Simulation summary

r²SCAN run on Ni2Si (Pnma), jump of one host Ni atom into a neighboring Ni vacancy, 2.56 Å jump with fractional vector -0.13, 0, -0.35, from the 4c Ni site whose nearest neighbor is Si at 2.32 Å to the 4c Ni site whose nearest neighbor is Si at 2.29 Å (remark: not checked against measurements) finished: migration energy Em = 1.14 eV, energy barrier for the reverse jump = 1.13 eV
r²SCAN run on CaSi2 (R-3m, rhombohedral), vacancy-mediated Ca self-diffusion jump, jump vector (0, 1, 0) in fractional coordinates, jump length 3.87 Å (remark: not checked against measurements) finished: migration energy Em = 1.22 eV
r²SCAN run on W (Im-3m, cubic), hop of a single Cu impurity into an adjacent W vacancy, jump vector (0.5, 0.5, 0.5) in fractional coordinates, jump length 2.74 Å (remark: not checked against measurements) finished: migration energy Em = 0.60 eV
RPBE run on Nb (Im-3m, cubic), hop of a single Al impurity into an adjacent Nb vacancy, jump vector (0.5, 0.5, 0.5) in fractional coordinates, jump length 2.86 Å (remark: not checked against measurements) finished: migration energy Em = 0.73 eV
RPBE run on Al8Mo3 (C2/m, monoclinic), vacancy-mediated Mo self-diffusion jump, 3.68 Å hop from Mo 2a to Mo 4i, jump vector (0.09, 0, -0.34) in fractional coordinates, β = 101° (remark: not checked against measurements; another atom leaves its site on the way) finished: migration energy Em = 6.85 eV, energy barrier for the reverse jump = 7.15 eV
GGA-PBEsol run on Al (Fm-3m, cubic), hop of a single Ag impurity into an adjacent Al vacancy, jump vector (0, 0.5, 0.5) in fractional coordinates, jump length 2.83 Å (remark: not checked against measurements) finished: migration energy Em = 0.48 eV
RPBE run on Ir (Fm-3m), jump of one solute Al atom into a neighboring Ir vacancy, 2.72 Å jump with fractional vector 0, 0.5, 0.5 (remark: not checked against measurements) finished: migration energy Em = 0.63 eV
RPBE run on Ta (Im-3m, cubic), hop of a single Mn impurity into an adjacent Ta vacancy, jump vector (0.5, 0.5, 0.5) in fractional coordinates, jump length 2.86 Å (remark: not checked against measurements) finished: migration energy Em = 0.71 eV
GGA-PBEsol run on Ni5Al3 (Cmmm, orthorhombic), vacancy-mediated Al self-diffusion jump, migration between symmetry-equivalent Al sites at Wyckoff position 4j, jump length 3.28 Å, vector (0, -0.44, 0) in lattice coordinates, a < b setting (remark: not checked against measurements) finished: migration energy Em = 3.09 eV
GGA-PBEsol run on CuAl2 (I4/mcm, tetragonal), vacancy-mediated Cu self-diffusion jump, jump vector (-0.5, -0.5, 0) in fractional coordinates, jump length 4.24 Å (remark: not checked against measurements; the jump passes through an intermediate minimum) finished: migration energy Em = 2.34 eV
GGA-PBEsol run on Rh (Fm-3m, cubic), hop of a single Pt impurity into an adjacent Rh vacancy, jump vector (0, 0.5, 0.5) in fractional coordinates, jump length 2.69 Å (remark: not checked against measurements) finished: migration energy Em = 1.83 eV
RPBE run on Al2Ti (Cmmm, orthorhombic), vacancy-mediated Ti self-diffusion jump, hop distance d = 3.92 Å, (Δx/a, Δy/b, Δz/c) = (1, 0, 0), axes chosen so that a < b (remark: not checked against measurements) finished: migration energy Em = 4.91 eV
r²SCAN run on Mo3Al (Pm-3n, cubic), vacancy-mediated Mo self-diffusion jump, jump vector (0.5, 0, 0) in fractional coordinates, jump length 2.47 Å (remark: not checked against measurements) finished: migration energy Em = 1.51 eV
RPBE run on HfSi (Pnma, orthorhombic), vacancy-mediated Hf self-diffusion jump, jump vector (0.15, 0.5, 0.5) in fractional coordinates, jump length 3.38 Å (remark: not checked against measurements) finished: migration energy Em = 3.79 eV
GGA-PBEsol run on Ru (P63/mmc, hexagonal), hop of a single Al impurity into an adjacent Ru vacancy, jump vector (0.33, 0.67, 0.5) in fractional coordinates, jump length 2.64 Å (remark: not checked against measurements) finished: migration energy Em = 0.86 eV
r²SCAN run on Pt2Al3 (P-3m1, trigonal), vacancy-mediated Pt self-diffusion jump, jump vector (1, 1, 0) in fractional coordinates, jump length 4.21 Å (remark: not checked against measurements; the jump passes through an intermediate minimum) finished: migration energy Em = 3.01 eV
GGA-PBEsol run on TiSi (Pnma), jump of one host Si atom into a neighboring Si vacancy, 3.42 Å jump with fractional vector 0.5, 0, -0.21 (remark: not checked against measurements) finished: migration energy Em = 2.76 eV
r²SCAN run on PtSi (Pnma), jump of one host Si atom into a neighboring Si vacancy, 3.41 Å jump with fractional vector -0.5, 0, 0.33 (remark: not checked against measurements; the crystal distorts easily, so it may depend on the cell) finished: migration energy Em = 1.67 eV
RPBE run on IrSi (Pnma), jump of one host Ir atom into a neighboring Ir vacancy, 2.83 Å jump with fractional vector -0.5, 0, 0.09 (remark: not checked against measurements; the crystal distorts easily, so it may depend on the cell; may depend on the cell's size; another atom leaves its site on the way) finished: migration energy Em = 2.44 eV
r²SCAN run on LuSi (Cmcm), jump of one host Lu atom into a neighboring Lu vacancy, 3.43 Å jump with fractional vector 0, -0.28, -0.5 (remark: not checked against measurements) finished: migration energy Em = 3.02 eV
r²SCAN run on Ag (Fm-3m, cubic), hop of a single Si impurity into an adjacent Ag vacancy, jump vector (0, 0.5, 0.5) in fractional coordinates, jump length 2.9 Å (remark: not checked against measurements) finished: migration energy Em = 0.37 eV
GGA-PBEsol run on Pd2Al3 (P-3m1, trigonal), vacancy-mediated Al self-diffusion jump, 2.86 Å hop from the Al 2d site to a symmetry-equivalent site, Δr = (0.33, 0.67, -0.29) in fractional coordinates (remark: not checked against measurements) finished: migration energy Em = 0.68 eV
GGA-PBEsol run on Cu (Fm-3m, cubic), hop of a single Co impurity into an adjacent Cu vacancy, jump vector (0, 0.5, 0.5) in fractional coordinates, jump length 2.53 Å (remark: not checked against measurements; the saddle point is unconfirmed) finished: migration energy Em = 0.95 eV
GGA-PBEsol run on Au (Fm-3m), jump of one solute Sb atom into a neighboring Au vacancy, 2.92 Å jump with fractional vector 0, 0.5, 0.5 (remark: not checked against measurements) finished: migration energy Em = 0.52 eV
r²SCAN run on Al3Y (P63/mmc, hexagonal), vacancy-mediated Al self-diffusion jump, jump vector (0.57, 0.57, 0) in fractional coordinates, jump length 3.56 Å (remark: not checked against measurements) finished: migration energy Em = 2.13 eV
GGA-PBEsol run on Mo (Im-3m, cubic), hop of a single Al impurity into an adjacent Mo vacancy, jump vector (0.5, 0.5, 0.5) in fractional coordinates, jump length 2.73 Å (remark: not checked against measurements) finished: migration energy Em = 0.66 eV
RPBE run on Nb3Al (Pm-3n, cubic), vacancy-mediated Nb self-diffusion jump, jump vector (0.5, 0, 0) in fractional coordinates, jump length 2.59 Å (remark: not checked against measurements; the lattice has imaginary phonons in one or more functionals) finished: migration energy Em = 0.31 eV
r²SCAN run on W5Si3 (I4/mcm), jump of one host Si atom into a neighboring Si vacancy, 3.33 Å jump with fractional vector -0.16, -0.16, -0.5, from the 8h Si site to an equivalent one (remark: not checked against measurements) finished: migration energy Em = 2.78 eV
RPBE run on RhSi (Pnma), jump of one host Rh atom into a neighboring Rh vacancy, 3.09 Å jump with fractional vector 0, -1, 0 (remark: not checked against measurements) finished: migration energy Em = 2.48 eV
RPBE run on Al3Nb (I4/mmm, tetragonal), vacancy-mediated Al self-diffusion jump, initial site Al 2b, final site Al 4d, hop distance 2.88 Å, jump vector [-0.5, 0, -0.25] in crystal coordinates, Strukturbericht D0_22 (remark: not checked against measurements) finished: migration energy Em = 0.76 eV, energy barrier for the reverse jump = 1.17 eV
GGA-PBEsol run on Re2Al (I4/mmm, tetragonal), vacancy-mediated Al self-diffusion jump, jump vector (-1, 0, 0) in fractional coordinates, jump length 2.98 Å (remark: not checked against measurements) finished: migration energy Em = 3.16 eV